N₂TaW (P3m1) (+1% biaxial strain in the (11-20) plane) was studied in PBE, where its strain normal to the (11-20) plane equals -1.404 %.

Within PBEsol, ordered AlP₀.₅As₀.₅ (P3m1) (-4.5% biaxial strain in the (11-20) plane) is found to have a strain normal to the (11-20) plane of 3.992 %.

Within r2SCAN, Hg2Cd2S3Se (P3m1) (-0.5% biaxial strain in the (11-20) plane) is found to have a strain normal to the (11-20) plane of 0.585 %.

Within PBE, N₃NbZr₂ (P3̄m1) (+3.6% biaxial strain in the (11-20) plane) is found to have a strain normal to the (11-20) plane of -2.457 %.

Within PBE+D3(BJ), CuP2SbSe6 (P-31c) (-0.8% biaxial strain in the (11-20) plane) is found to have a strain normal to the (11-20) plane of 0.562 %.

Within PBEsol, AsGa₃NP (P3m1) (+2.4% biaxial strain in the (11-20) plane) is found to have a strain normal to the (11-20) plane of -1.779 %.

ferroelectric LiO₃Ta (-1.2% biaxial strain in the (11-20) plane) was studied in PBEsol, where its strain normal to the (11-20) plane equals 0.696 %.

Within r2SCAN, CSZr₂ MAX phase (+2.4% biaxial strain in the (11-20) plane) is found to have a strain normal to the (11-20) plane of -1.344 %.

wurtzite GaN (P63mc) (+2.4% biaxial strain in the (11-20) plane) was studied in PBEsol, where its strain normal to the (11-20) plane equals -1.337 %.

Within PBEsol, shandite-type Ni3Sn2S2 (R-3m) (+1% biaxial strain in the (11-20) plane) is found to have a strain normal to the (11-20) plane of -0.929 %.

alpha-quartz O₂Si (+3% biaxial strain in the (11-20) plane) was studied in PBE, where its strain normal to the (11-20) plane equals 0.003 %.

Br₃Zr (P6₃/mcm) (+2.4% biaxial strain in the (11-20) plane) was studied in r2SCAN+D3(BJ), where its strain normal to the (11-20) plane equals -0.971 %.

β-O₈P₂Pb₃ (+2% biaxial strain in the (11-20) plane) was studied in rev-vdW-DF2, where its strain normal to the (11-20) plane equals -1.915 %.

As₂PYZn₃ (P6̄m2) (+2.25% biaxial strain in the (11-20) plane) was studied in LDA, where its strain normal to the (11-20) plane equals -1.943 %.

Hf2TiCN2 (P3m1) (+0.5% biaxial strain in the (11-20) plane) was studied in PBE, where its strain normal to the (11-20) plane equals -0.288 %.

Within PBE+D3(BJ), trigonal Se (P3221) (+2% biaxial strain in the (11-20) plane) is found to have a strain normal to the (11-20) plane of -1.839 %.